DFT results

Crystal  Space group  System  Method  Result
LaFeSiO$_{5}$  No. 15  -  r2SCAN meta-GGA  magnetic moment per atom 0.00 μ_B/atom
SOF2  P212121  -  r2SCAN+D4  mean atomic volume 15.4 Å3/atom
IO$_{3}$  No. 12  -  r2SCAN+D3  heat of formation -0.10 eV/atom
VIOF$_{6}$  No. 2  -  r2SCAN+D4  mean atomic volume 16.3 Å3/atom
Mn2WBr7  P2  -  r2SCAN+U+rVV10  mean atomic volume 32.4 Å3/atom
Mn6GaSn  P-6m2  -  r2SCAN meta-GGA  magnetic moment per atom 0.95 μ_B/atom
Li$_{2}$Cu$_{2}$Co$_{5}$O$_{10}$  No. 164  compare: mixture  RPBE against the same mixture  RPBE reaction energy for formation from the competing phases 16 meV per atom
Mg$_{2}$CrReO$_{6}$  No. 146  -  r2SCAN+rVV10  heat of formation -2.38 eV/atom
EuPtAl2  Cmcm  -  r2SCAN meta-GGA  site magnetic moment (max.) 6.77 μB; magnetization 0.00 T; absolute spin polarisation at the Fermi level 0.0 %; ferromagnetic stabilization energy relative to the lowest competing magnetic order -4 meV per magnetic atom
KCoO$_{2}$  No. 122  -  r2SCAN+U  E(lowest non-altermagnetic order) − E(lowest altermagnetic order) 62.0 meV per magnetic atom; avg. altermagnetic splitting ΔE$_{avg}$ 0.012 eV; largest altermagnetic band splitting 0.14 eV
Cs4HgCrCl8  C2/m  -  r2SCAN+U  mean atomic volume 33.7 Å3/atom
HBO$_{2}$  No. 36  -  r2SCAN+rVV10  magnetic moment per atom 0.00 μ_B/atom